DFT (PBEsol) gives K3CuAg2C6 (C2/m) (remark: doubtful: it relaxed to a cell whose proportions differ from the given one's by over 8%) an energy of formation of 0.40 eV per atom.